Within scalar-relativistic r2SCAN, an isolated system of one neutral lithium atom and one neutral manganese atom (lowest-energy electronic solution found) is found to have a relative energy E_rel of the second-lowest vs. the lowest electronic configuration found at 1.2 Å of 0.14 eV, a relative energy E_rel of the second-lowest vs. the lowest electronic configuration found at 1.3 Å of 0.26 eV, a relative energy E_rel of the second-lowest vs. the lowest electronic configuration found at 1.4 Å of 0.52 eV, a relative energy E_rel of the second-lowest vs. the lowest electronic configuration found at 1.5 Å of 0.79 eV, a relative energy E_rel of the second-lowest vs. the lowest electronic configuration found at 1.6 Å of 0.80 eV and a relative energy E_rel of the second-lowest vs. the lowest electronic configuration found at 1.8 Å of 0.56 eV. an isolated system of one neutral selenium atom and one neutral lanthanum atom (lowest-energy electronic solution found) was studied in scalar-relativistic r2SCAN, where its relative energy E_rel of the second-lowest vs. the lowest electronic configuration found at 0.9 Å equals 0.84 eV, its relative energy E_rel of the second-lowest vs. the lowest electronic configuration found at 1 Å equals 0.42 eV, its relative energy E_rel of the second-lowest vs. the lowest electronic configuration found at 1.1 Å equals 0.04 eV, its relative energy E_rel of the second-lowest vs. the lowest electronic configuration found at 1.2 Å equals 0.48 eV, its relative energy E_rel of the second-lowest vs. the lowest electronic configuration found at 1.3 Å equals 0.94 eV and its relative energy E_rel of the second-lowest vs. the lowest electronic configuration found at 1.4 Å equals 0.19 eV. an isolated system of one neutral germanium atom and one neutral iodine atom (lowest-energy electronic solution found) was studied in scalar-relativistic r2SCAN, where its relative energy E_rel of the second-lowest vs. the lowest electronic configuration found at 0.8 Å equals 0.29 eV and its relative energy E_rel of the second-lowest vs. the lowest electronic configuration found at 0.9 Å equals 0.78 eV. an isolated pair of neutral F and Zr atoms (lowest electronic state found) was studied in scalar-relativistic r2SCAN, where its relative energy E_rel of the second-lowest vs. the lowest electronic configuration found at 0.15 Å equals 0.65 eV, its relative energy E_rel of the second-lowest vs. the lowest electronic configuration found at 0.25 Å equals 0.71 eV, its relative energy E_rel of the second-lowest vs. the lowest electronic configuration found at 0.3 Å equals 0.25 eV, its relative energy E_rel of the second-lowest vs. the lowest electronic configuration found at 0.35 Å equals 0.74 eV, its relative energy E_rel of the second-lowest vs. the lowest electronic configuration found at 0.4 Å equals 0.67 eV and its relative energy E_rel of the second-lowest vs. the lowest electronic configuration found at 0.45 Å equals 0.52 eV. an isolated system of one neutral boron atom and one neutral chlorine atom (lowest-energy electronic solution found) was studied in scalar-relativistic r2SCAN, where its relative energy E_rel of the second-lowest vs. the lowest electronic configuration found at 0.07 Å equals 0.26 eV, its relative energy E_rel of the second-lowest vs. the lowest electronic configuration found at 0.1 Å equals 0.54 eV, its relative energy E_rel of the second-lowest vs. the lowest electronic configuration found at 0.125 Å equals 0.66 eV, its relative energy E_rel of the second-lowest vs. the lowest electronic configuration found at 0.15 Å equals 0.62 eV, its relative energy E_rel of the second-lowest vs. the lowest electronic configuration found at 0.2 Å equals 0.19 eV and its relative energy E_rel of the second-lowest vs. the lowest electronic configuration found at 0.8 Å equals 0.66 eV. an isolated system of one neutral hafnium atom and one neutral gold atom (lowest-energy electronic solution found) was studied in scalar-relativistic r2SCAN, where its relative energy E_rel of the second-lowest vs. the lowest electronic configuration found at 1.1 Å equals 0.19 eV, its relative energy E_rel of the second-lowest vs. the lowest electronic configuration found at 1.2 Å equals 0.21 eV, its relative energy E_rel of the second-lowest vs. the lowest electronic configuration found at 1.3 Å equals 0.08 eV, its relative energy E_rel of the second-lowest vs. the lowest electronic configuration found at 1.4 Å equals 0.02 eV, its relative energy E_rel of the second-lowest vs. the lowest electronic configuration found at 1.5 Å equals 0.01 eV and its relative energy E_rel of the second-lowest vs. the lowest electronic configuration found at 1.8 Å equals 0.22 eV. Within scalar-relativistic r2SCAN, an isolated system of one neutral sulfur atom and one neutral yttrium atom (lowest-energy electronic solution found) is found to have a relative energy E_rel of the second-lowest vs. the lowest electronic configuration found at 0.2 Å of 0.88 eV, a relative energy E_rel of the second-lowest vs. the lowest electronic configuration found at 0.25 Å of 0.85 eV, a relative energy E_rel of the second-lowest vs. the lowest electronic configuration found at 0.3 Å of 0.76 eV, a relative energy E_rel of the second-lowest vs. the lowest electronic configuration found at 0.35 Å of 0.76 eV, a relative energy E_rel of the second-lowest vs. the lowest electronic configuration found at 0.4 Å of 0.84 eV and a relative energy E_rel of the second-lowest vs. the lowest electronic configuration found at 0.7 Å of 0.68 eV. an isolated pair of neutral Pt and Hg atoms (lowest electronic state found) was studied in scalar-relativistic r2SCAN, where its relative energy E_rel of the second-lowest vs. the lowest electronic configuration found at 0.5 Å equals 0.27 eV, its relative energy E_rel of the second-lowest vs. the lowest electronic configuration found at 1.1 Å equals 0.34 eV, its relative energy E_rel of the second-lowest vs. the lowest electronic configuration found at 1.2 Å equals 0.46 eV, its relative energy E_rel of the second-lowest vs. the lowest electronic configuration found at 1.3 Å equals 0.74 eV, its relative energy E_rel of the second-lowest vs. the lowest electronic configuration found at 2 Å equals 0.72 eV and its relative energy E_rel of the second-lowest vs. the lowest electronic configuration found at 2.2 Å equals 0.37 eV. Within scalar-relativistic r2SCAN, an isolated pair of neutral Cu and Tc atoms (lowest electronic state found) is found to have a relative energy E_rel of the second-lowest vs. the lowest electronic configuration found at 0.3 Å of 0.39 eV, a relative energy E_rel of the second-lowest vs. the lowest electronic configuration found at 0.35 Å of 0.13 eV, a relative energy E_rel of the second-lowest vs. the lowest electronic configuration found at 0.4 Å of 0.09 eV, a relative energy E_rel of the second-lowest vs. the lowest electronic configuration found at 0.45 Å of 0.35 eV, a relative energy E_rel of the second-lowest vs. the lowest electronic configuration found at 0.5 Å of 0.08 eV and a relative energy E_rel of the second-lowest vs. the lowest electronic configuration found at 1.2 Å of 0.58 eV. an isolated system of one neutral tungsten atom and one neutral gold atom (lowest-energy electronic solution found) was studied in scalar-relativistic r2SCAN, where its relative energy E_rel of the second-lowest vs. the lowest electronic configuration found at 0.45 Å equals 0.13 eV, its relative energy E_rel of the second-lowest vs. the lowest electronic configuration found at 0.6 Å equals 0.71 eV, its relative energy E_rel of the second-lowest vs. the lowest electronic configuration found at 0.7 Å equals 0.06 eV, its relative energy E_rel of the second-lowest vs. the lowest electronic configuration found at 0.8 Å equals 0.54 eV, its relative energy E_rel of the second-lowest vs. the lowest electronic configuration found at 0.9 Å equals 0.80 eV and its relative energy E_rel of the second-lowest vs. the lowest electronic configuration found at 1 Å equals 0.78 eV. Within scalar-relativistic r2SCAN, an isolated pair of neutral Sb and Bi atoms (lowest electronic state found) is found to have a relative energy E_rel of the second-lowest vs. the lowest electronic configuration found at 0.45 Å of 0.01 eV, a relative energy E_rel of the second-lowest vs. the lowest electronic configuration found at 0.5 Å of 0.29 eV, a relative energy E_rel of the second-lowest vs. the lowest electronic configuration found at 0.6 Å of 0.08 eV, a relative energy E_rel of the second-lowest vs. the lowest electronic configuration found at 0.7 Å of 0.29 eV, a relative energy E_rel of the second-lowest vs. the lowest electronic configuration found at 0.8 Å of 0.32 eV and a relative energy E_rel of the second-lowest vs. the lowest electronic configuration found at 0.9 Å of 0.30 eV. Within scalar-relativistic r2SCAN, an isolated pair of neutral As and Kr atoms (lowest electronic state found) is found to have a relative energy E_rel of the second-lowest vs. the lowest electronic configuration found at 2.4 Å of 0.01 eV and a relative energy E_rel of the second-lowest vs. the lowest electronic configuration found at 2.6 Å of 0.62 eV. Within scalar-relativistic r2SCAN, an isolated system of one neutral sodium atom and one neutral antimony atom (lowest-energy electronic solution found) is found to have a relative energy E_rel of the second-lowest vs. the lowest electronic configuration found at 0.2 Å of 0.94 eV, a relative energy E_rel of the second-lowest vs. the lowest electronic configuration found at 0.25 Å of 0.94 eV, a relative energy E_rel of the second-lowest vs. the lowest electronic configuration found at 0.3 Å of 0.23 eV, a relative energy E_rel of the second-lowest vs. the lowest electronic configuration found at 1 Å of 0.76 eV, a relative energy E_rel of the second-lowest vs. the lowest electronic configuration found at 1.1 Å of 0.56 eV and a relative energy E_rel of the second-lowest vs. the lowest electronic configuration found at 1.2 Å of 0.45 eV. an isolated pair of neutral Ge and Y atoms (lowest electronic state found) was studied in scalar-relativistic r2SCAN, where its relative energy E_rel of the second-lowest vs. the lowest electronic configuration found at 0.9 Å equals 0.70 eV, its relative energy E_rel of the second-lowest vs. the lowest electronic configuration found at 1.1 Å equals 0.76 eV, its relative energy E_rel of the second-lowest vs. the lowest electronic configuration found at 1.2 Å equals 0.25 eV, its relative energy E_rel of the second-lowest vs. the lowest electronic configuration found at 1.3 Å equals 0.18 eV, its relative energy E_rel of the second-lowest vs. the lowest electronic configuration found at 1.4 Å equals 0.53 eV and its relative energy E_rel of the second-lowest vs. the lowest electronic configuration found at 1.5 Å equals 0.80 eV. Within scalar-relativistic r2SCAN, the isolated neutral V–V diatomic system (lowest-energy electronic solution found) is found to have a relative energy E_rel of the second-lowest vs. the lowest electronic configuration found at 0.2 Å of 0.03 eV, a relative energy E_rel of the second-lowest vs. the lowest electronic configuration found at 0.25 Å of 0.39 eV, a relative energy E_rel of the second-lowest vs. the lowest electronic configuration found at 0.4 Å of 0.52 eV, a relative energy E_rel of the second-lowest vs. the lowest electronic configuration found at 0.45 Å of 0.03 eV, a relative energy E_rel of the second-lowest vs. the lowest electronic configuration found at 0.5 Å of 0.51 eV and a relative energy E_rel of the second-lowest vs. the lowest electronic configuration found at 0.6 Å of 0.81 eV. an isolated pair of neutral Mg and S atoms (lowest electronic state found) was studied in scalar-relativistic r2SCAN, where its relative energy E_rel of the second-lowest vs. the lowest electronic configuration found at 0.125 Å equals 0.72 eV, its relative energy E_rel of the second-lowest vs. the lowest electronic configuration found at 0.3 Å equals 0.24 eV, its relative energy E_rel of the second-lowest vs. the lowest electronic configuration found at 0.4 Å equals 0.67 eV, its relative energy E_rel of the second-lowest vs. the lowest electronic configuration found at 0.45 Å equals 0.87 eV and its relative energy E_rel of the second-lowest vs. the lowest electronic configuration found at 2 Å equals 0.83 eV. Within scalar-relativistic r2SCAN, an isolated system of one neutral sulfur atom and one neutral molybdenum atom (lowest-energy electronic solution found) is found to have a relative energy E_rel of the second-lowest vs. the lowest electronic configuration found at 1.5 Å of 0.23 eV, a relative energy E_rel of the second-lowest vs. the lowest electronic configuration found at 1.6 Å of 0.05 eV, a relative energy E_rel of the second-lowest vs. the lowest electronic configuration found at 1.8 Å of 0.48 eV and a relative energy E_rel of the second-lowest vs. the lowest electronic configuration found at 2 Å of 0.91 eV. an isolated pair of neutral Ba and Tl atoms (lowest electronic state found) was studied in scalar-relativistic r2SCAN, where its relative energy E_rel of the second-lowest vs. the lowest electronic configuration found at 0.8 Å equals 0.03 eV, its relative energy E_rel of the second-lowest vs. the lowest electronic configuration found at 0.9 Å equals 0.11 eV, its relative energy E_rel of the second-lowest vs. the lowest electronic configuration found at 1 Å equals 0.12 eV, its relative energy E_rel of the second-lowest vs. the lowest electronic configuration found at 1.1 Å equals 0.50 eV, its relative energy E_rel of the second-lowest vs. the lowest electronic configuration found at 1.2 Å equals 0.81 eV and its relative energy E_rel of the second-lowest vs. the lowest electronic configuration found at 1.3 Å equals 0.91 eV. Within scalar-relativistic r2SCAN, an isolated pair of neutral He and Ti atoms (lowest electronic state found) is found to have a relative energy E_rel of the second-lowest vs. the lowest electronic configuration found at 0.1 Å of 0.95 eV, a relative energy E_rel of the second-lowest vs. the lowest electronic configuration found at 0.125 Å of 0.71 eV, a relative energy E_rel of the second-lowest vs. the lowest electronic configuration found at 0.15 Å of 0.64 eV, a relative energy E_rel of the second-lowest vs. the lowest electronic configuration found at 0.2 Å of 0.64 eV, a relative energy E_rel of the second-lowest vs. the lowest electronic configuration found at 0.25 Å of 0.41 eV and a relative energy E_rel of the second-lowest vs. the lowest electronic configuration found at 0.3 Å of 0.13 eV. Within scalar-relativistic r2SCAN, an isolated system of one neutral nickel atom and one neutral antimony atom (lowest-energy electronic solution found) is found to have a relative energy E_rel of the second-lowest vs. the lowest electronic configuration found at 1.5 Å of 0.06 eV, a relative energy E_rel of the second-lowest vs. the lowest electronic configuration found at 1.6 Å of 0.33 eV, a relative energy E_rel of the second-lowest vs. the lowest electronic configuration found at 1.8 Å of 0.40 eV, a relative energy E_rel of the second-lowest vs. the lowest electronic configuration found at 2 Å of 0.01 eV and a relative energy E_rel of the second-lowest vs. the lowest electronic configuration found at 2.2 Å of 0.18 eV. an isolated pair of neutral K and In atoms (lowest electronic state found) was studied in scalar-relativistic r2SCAN, where its relative energy E_rel of the second-lowest vs. the lowest electronic configuration found at 2.4 Å equals 0.42 eV, its relative energy E_rel of the second-lowest vs. the lowest electronic configuration found at 2.6 Å equals 0.15 eV, its relative energy E_rel of the second-lowest vs. the lowest electronic configuration found at 2.8 Å equals 0.09 eV and its relative energy E_rel of the second-lowest vs. the lowest electronic configuration found at 3 Å equals 0.29 eV. Within scalar-relativistic r2SCAN, an isolated system of one neutral aluminum atom and one neutral bismuth atom (lowest-energy electronic solution found) is found to have a relative energy E_rel of the second-lowest vs. the lowest electronic configuration found at 0.6 Å of 0.16 eV, a relative energy E_rel of the second-lowest vs. the lowest electronic configuration found at 2 Å of 0.28 eV, a relative energy E_rel of the second-lowest vs. the lowest electronic configuration found at 2.2 Å of 0.30 eV and a relative energy E_rel of the second-lowest vs. the lowest electronic configuration found at 2.4 Å of 0.57 eV. the isolated neutral Pd–Pd diatomic system (lowest-energy electronic solution found) was studied in scalar-relativistic r2SCAN, where its relative energy E_rel of the second-lowest vs. the lowest electronic configuration found at 1.6 Å equals 0.21 eV, its relative energy E_rel of the second-lowest vs. the lowest electronic configuration found at 1.8 Å equals 0.13 eV, its relative energy E_rel of the second-lowest vs. the lowest electronic configuration found at 2 Å equals 0.13 eV, its relative energy E_rel of the second-lowest vs. the lowest electronic configuration found at 2.2 Å equals 0.19 eV and its relative energy E_rel of the second-lowest vs. the lowest electronic configuration found at 2.4 Å equals 0.56 eV. an isolated system of one neutral carbon atom and one neutral strontium atom (lowest-energy electronic solution found) was studied in scalar-relativistic r2SCAN, where its relative energy E_rel of the second-lowest vs. the lowest electronic configuration found at 0.4 Å equals 0.06 eV, its relative energy E_rel of the second-lowest vs. the lowest electronic configuration found at 0.45 Å equals 0.60 eV, its relative energy E_rel of the second-lowest vs. the lowest electronic configuration found at 1.6 Å equals 0.56 eV, its relative energy E_rel of the second-lowest vs. the lowest electronic configuration found at 1.8 Å equals 0.33 eV and its relative energy E_rel of the second-lowest vs. the lowest electronic configuration found at 2 Å equals 0.16 eV.